formula  system  theory  remark  result
Si(100)-(2×1):H with one H per dimer atom  reaction SiH4 → SiH3* + H* (opening one of the surface's Si-Si bonds), 10 Pa gas pressure, 1.18 nm² cell  transition-state theory on rev-vdW-DF2//r2SCAN+rVV10  this method missed its lab check on sticking probabilities  log10 of the net rate per site in s⁻¹, ignoring competing reactions (150 °C) -22.2; log10 of the net rate per site in s⁻¹, ignoring competing reactions (250 °C) -17.5; log10 of the net rate per site in s⁻¹, ignoring competing reactions (350 °C) -14.2; log10 of the net rate per site in s⁻¹, ignoring competing reactions (450 °C) -11.9
NH₂/NH-terminated amorphous Si₃N₄ (4.3 NH₂/nm², 4.3 NH/nm²)  reaction [C4H11N]* + MoCl5 → [C4H11N]·MoCl5 at a full inhibitor layer of butylamine (bound by BuNH2 → C4H11N*; 1.7 per nm²), less one molecule per cell,, 10 Pa gas pressure, 1.16 nm² cell  transition-state theory on r2SCAN+rVV10  not checked against measurements; its edge-sharing tetrahedra may be unusually reactive; one patch of a glass that a learned potential made; the slab has a lower form; with estimated vibrations  log10 of the net rate per site in s⁻¹, ignoring competing reactions (250 °C) -8.6; log10 of the net rate per site in s⁻¹, ignoring competing reactions (400 °C) -4.9; log10 of the net rate per site in s⁻¹, ignoring competing reactions (550 °C) -4.3
amorphous WO₃ with 4.1 × 10¹⁴ OH/cm² (model of W native oxide)  reaction Hf(OiPr)4 → Hf(OiPr)3* + OiPr* (Hf(OiPr)4 = tetraisopropoxohafnium), 10 Pa gas pressure, 1.46 nm² cell  transition-state theory on rev-vdW-DF2//r2SCAN+rVV10  this method missed its lab check on sticking probabilities; one patch of a glass that a learned potential made; the product can fall back, so it assumes a further step that takes 1 s; with estimated vibrations  log10 of the net rate per site in s⁻¹, ignoring competing reactions (150 °C) -6.4; log10 of the net rate per site in s⁻¹, ignoring competing reactions (250 °C) -6.5; log10 of the net rate per site in s⁻¹, ignoring competing reactions (350 °C) -8.5; log10 of the net rate per site in s⁻¹, ignoring competing reactions (450 °C) -10.0
clean (0001) surface of ruthenium  reaction MoO2Cl2 → MoO2Cl* + Cl* at a full inhibitor layer of ethanol (bound by EtOH → C2H5O* + ½ H2; 5.7 per nm²), less one molecule per cell,, 10 Pa gas pressure, 1.57 nm² cell  transition-state theory on r2SCAN+rVV10  not checked against measurements; from a constrained structure, not a true saddle; the adsorbed precursor is ionized, so this holds only at about one per cell; the inhibitors move aside, over an unknown barrier; the top may be a constrained point on the way into the layer; with estimated vibrations  log10 of the net rate per site in s⁻¹, ignoring competing reactions (250 °C) 2.7; log10 of the net rate per site in s⁻¹, ignoring competing reactions (400 °C) 2.0; log10 of the net rate per site in s⁻¹, ignoring competing reactions (550 °C) 1.6
amorphous HfO2 with 6.7 OH per nm²  reaction [C4H9O3P]H* + Hf(OtBu)4 → [C4H9O3P]Hf(OtBu)3* + tBuOH (Hf(OtBu)4 = tetrakis(tert-butoxo)hafnium) at a full inhibitor layer of butylphosphonic acid (bound by BuPO3H2 + OH* → PC4H10O3* + H2O; 3.3 per nm²), less one molecule per cell,, 1.19 nm² cell, gas at 10 Pa  transition-state theory on rev-vdW-DF2//r2SCAN+rVV10  not checked against measurements; crowded by its periodic images; one patch of a glass that a learned potential made; other bonds change too; with estimated vibrations  log10 of the net rate per site in s⁻¹, ignoring competing reactions (150 °C) -4.9; log10 of the net rate per site in s⁻¹, ignoring competing reactions (250 °C) -5.2; log10 of the net rate per site in s⁻¹, ignoring competing reactions (350 °C) -5.3
hydroxylated m-ZrO₂(-111) with 4.5 bridging OH/nm²  reaction [C4H11O3P]* + Ru(tmm)(CO)3 → [C4H11O3P]Ru(tmm)(CO)2* + CO (Ru(tmm)(CO)3 = tricarbonyl(trimethylenemethane)ruthenium) at a full inhibitor layer of butylphosphonic acid (bound by BuPO3H2 + OH* → PC4H10O3* + H2O; 4.5 per nm²), less one molecule per cell,, 10 Pa gas pressure, 1.33 nm² cell  transition-state theory on rev-vdW-DF2//r2SCAN+rVV10  not checked against measurements; from a constrained structure, not a true saddle; the reference layer relaxed to a lower form; with estimated vibrations  log10 of the net rate per site in s⁻¹, ignoring competing reactions (150 °C) -24.6; log10 of the net rate per site in s⁻¹, ignoring competing reactions (250 °C) -20.0; log10 of the net rate per site in s⁻¹, ignoring competing reactions (350 °C) -16.9
methylated a-SiO₂ (SiOCH model) with 2.8 Si-CH₃ and 1.4 OH per nm²  reaction O-H* + SiHCl3 → O-SiCl3* + H2, 10 Pa gas pressure, 1.45 nm² cell  transition-state theory on r2SCAN+rVV10  this method missed its lab check on sticking probabilities; one patch of a glass that a learned potential made; the slab may have a lower form; with estimated vibrations  log10 of the net rate per site in s⁻¹, ignoring competing reactions (150 °C) -13.1; log10 of the net rate per site in s⁻¹, ignoring competing reactions (250 °C) -10.7; log10 of the net rate per site in s⁻¹, ignoring competing reactions (350 °C) -9.1; log10 of the net rate per site in s⁻¹, ignoring competing reactions (450 °C) -7.9
clean (110) surface of tungsten  reaction MoOCl4 → MoOCl3* + Cl* at a full inhibitor layer of pyridine (bound by pyridine → C5H4N* + ½ H2; 4.7 per nm²), 10 Pa gas pressure, 1.48 nm² cell  transition-state theory on optB88-vdW//r2SCAN+rVV10  not checked against measurements; each molecule is taken to wait as the bound ion; the adsorbed precursor is ionized, so this holds only at about one per cell; the inhibitors move aside, over an unknown barrier; the product can fall back, so it assumes a further step that takes 1 s; with estimated vibrations  log10 of the net rate per site in s⁻¹, ignoring competing reactions (250 °C) -13.2; log10 of the net rate per site in s⁻¹, ignoring competing reactions (400 °C) -10.5; log10 of the net rate per site in s⁻¹, ignoring competing reactions (550 °C) -8.9
clean (111) surface of copper  reaction HfCp(NMe2)3 → C11H22HfN3* + H* (by C-H scission; HfCp(NMe2)3 = (cyclopentadienyl)tris(dimethylamido)hafnium) at a full inhibitor layer of 2,2,6,6-tetramethyl-3,5-heptanedione (enol) (bound by Hthd → C11H19O2* + ½ H2; 1.3 per nm²), less one molecule per cell,, 10 Pa gas pressure, 1.48 nm² cell  transition-state theory on r2SCAN+rVV10  not checked against measurements; a product has no bond to the surface, and might desorb; assumes that the H is carried off; the inhibitors move aside, over an unknown barrier; with estimated vibrations  log10 of the net rate per site in s⁻¹, ignoring competing reactions (150 °C) 4.1; log10 of the net rate per site in s⁻¹, ignoring competing reactions (250 °C) 4.0; log10 of the net rate per site in s⁻¹, ignoring competing reactions (350 °C) 3.7
clean (110) surface of molybdenum  reaction MoCl5 → MoCl4* + Cl* at a full inhibitor layer of p-toluidine (bound by toluidine → C7H8N* + ½ H2; 2.0 per nm²), less one molecule per cell,, 10 Pa gas pressure, 1.54 nm² cell  transition-state theory on optB88-vdW//r2SCAN+rVV10  not checked against measurements; an upper limit; other bonds change too; with estimated vibrations  log10 of the net rate per site in s⁻¹, ignoring competing reactions (250 °C) 4.1; log10 of the net rate per site in s⁻¹, ignoring competing reactions (400 °C) 4.1; log10 of the net rate per site in s⁻¹, ignoring competing reactions (550 °C) 4.0
a-Al₂O₃ slab with 7.2 surface OH per nm²  reaction O-H* + MoO2Cl2 → O-MoO2Cl* + HCl at a full inhibitor layer of (diethylamino)trimethylsilane (bound by SiMe3(NEt2) + H* → SiC3H9* + C4H11N; 2.7 per nm²), less one molecule per cell,, 10 Pa gas pressure, 1.11 nm² cell  transition-state theory on r2SCAN+rVV10  not checked against measurements; one patch of a glass that a learned potential made; the slab has a lower form; with estimated vibrations  log10 of the net rate per site in s⁻¹, ignoring competing reactions (250 °C) 0.2; log10 of the net rate per site in s⁻¹, ignoring competing reactions (400 °C) 0.0; log10 of the net rate per site in s⁻¹, ignoring competing reactions (550 °C) -0.1
bare Co(0001)  reaction Ru(EtCp)2 → C14H17Ru* + H* (by C-H scission; Ru(EtCp)2 = bis(ethylcyclopentadienyl)ruthenium) at a full inhibitor layer of acetylacetone (enol) (bound by Hacac → C5H7O2* + ½ H2; 2.7 per nm²), 1.47 nm² cell, gas at 10 Pa  transition-state theory on optB88-vdW//r2SCAN+rVV10  not checked against measurements; assumes that the H is carried off; the inhibitors move aside, over an unknown barrier; with estimated vibrations  log10 of the net rate per site in s⁻¹, ignoring competing reactions (150 °C) -22.4; log10 of the net rate per site in s⁻¹, ignoring competing reactions (250 °C) -18.4; log10 of the net rate per site in s⁻¹, ignoring competing reactions (350 °C) -15.6
amorphous Ta2O5 with 4.7 OH per nm²  reaction aniline → NHPh* + H* (by N-H scission), 1.27 nm² cell, gas at 10 Pa  transition-state theory on r2SCAN+rVV10  this method missed its lab check on sticking probabilities; one patch of a glass that a learned potential made; the product can fall back, so it assumes a further step that takes 1 s; the slab has a lower form; with estimated vibrations  log10 of the net rate per site in s⁻¹, ignoring competing reactions (150 °C) -10.5; log10 of the net rate per site in s⁻¹, ignoring competing reactions (250 °C) -9.3; log10 of the net rate per site in s⁻¹, ignoring competing reactions (350 °C) -10.0; log10 of the net rate per site in s⁻¹, ignoring competing reactions (450 °C) -10.6
bare TiN(100) slab  reaction [C4H9N]H* + Ru(EtCp)2 → [C4H9N]Ru(EtCp)* + EtCpH (Ru(EtCp)2 = bis(ethylcyclopentadienyl)ruthenium) at a full inhibitor layer of butylamine (bound by BuNH2 → C4H10N* + ½ H2; 5.6 per nm²), 10 Pa gas pressure, 1.78 nm² cell  transition-state theory on optB88-vdW//r2SCAN+rVV10  not checked against measurements; a structure isn't fully relaxed; from a constrained structure, not a true saddle; its electronic state is in doubt; the final products' energy is unknown; with estimated vibrations  log10 of the net rate per site in s⁻¹, ignoring competing reactions (150 °C) -81.4; log10 of the net rate per site in s⁻¹, ignoring competing reactions (250 °C) -66.0; log10 of the net rate per site in s⁻¹, ignoring competing reactions (350 °C) -55.5
Cl-terminated Si₀.₅Ge₀.₅(100)-(2×1) (one Cl per dimer atom)  reaction SiHCl3 → SiHCl2* + Cl* (opening one of the surface's Si-Ge bonds), 10 Pa gas pressure, 1.22 nm² cell  transition-state theory on rev-vdW-DF2//r2SCAN+rVV10  this method missed its lab check on sticking probabilities; a lower path may exist; one random arrangement of the alloy; the product can fall back, so it assumes a further step that takes 1 s; with estimated vibrations  log10 of the net rate per site in s⁻¹, ignoring competing reactions (150 °C) -28.6; log10 of the net rate per site in s⁻¹, ignoring competing reactions (250 °C) -25.5; log10 of the net rate per site in s⁻¹, ignoring competing reactions (350 °C) -23.5; log10 of the net rate per site in s⁻¹, ignoring competing reactions (450 °C) -22.1
a-TiO₂ slab with 4.1 surface OH per nm²  reaction C5H13O2Si* + H* → C3H8 + C2H6O2Si* at a full inhibitor layer of trimethoxy(propyl)silane (bound by Si(nPr)(OMe)3 + H* → SiC5H13O2* + CH4O; 2.0 per nm²), supercell area of 1.46 nm²  transition-state theory on rev-vdW-DF2//r2SCAN+rVV10  r2SCAN+rVV10 missed its lab check on layers' densities and losses; a higher saddle may lie on the way; one patch of a glass that a learned potential made; other bonds change too; the loss may only thin the layer  log10 of the net rate per site in s⁻¹, ignoring competing reactions (150 °C) -7.5; log10 of the net rate per site in s⁻¹, ignoring competing reactions (250 °C) -3.5; log10 of the net rate per site in s⁻¹, ignoring competing reactions (350 °C) -0.8; log10 of the net rate per site in s⁻¹, ignoring competing reactions (450 °C) 1.2